First-principles data

## freestanding HfO2 membrane with (001) faces and 2 cation layers, derived from the monoclinic P21/c polymorph, before adsorption
r²SCAN+rVV10 results
remark: not checked against measurements; it may have no barrier to the lower form; only metastable
average bond distance in metal layer 1 counting from the face with the higher vacuum energy: 2.060 Å
average bond distance in metal layer 2 counting from the face with the higher vacuum energy: 2.044 Å

## freestanding (010)-oriented Hf0.5Zr0.5O2 thin film 8 cation layers thick, cut from the ferroelectric orthorhombic Pca2_1 phase, 2 H2O adsorbed for every 27 Å² of each face, alternately stacked Hf and Zr planes, polar direction parallel to c
r²SCAN+rVV10 results
remark: not checked against measurements
average bond length in cation layer 1 from the surface (averaged over both surfaces): 2.132 Å
average bond length in cation layer 2 from the surface (averaged over both surfaces): 2.141 Å
average bond length in cation layer 3 from the surface (averaged over both surfaces): 2.141 Å
average bond length in cation layer 4 from the surface (averaged over both surfaces): 2.140 Å

## freestanding (010)-oriented ZrO2 thin film 4 cation layers thick, cut from the ferroelectric orthorhombic Pca2_1 phase, polar axis along c, 2 O per surface replaced by 2 F each, per 27 Å² cell
r²SCAN+rVV10 results
remark: not checked against measurements; it may have no barrier to the lower form; only metastable
average bond distance in metal layer 1 counting from the face with the higher vacuum energy: 2.096 Å
average bond distance in metal layer 2 counting from the face with the higher vacuum energy: 2.149 Å
average bond distance in metal layer 3 counting from the face with the higher vacuum energy: 2.146 Å
average bond distance in metal layer 4 counting from the face with the higher vacuum energy: 2.113 Å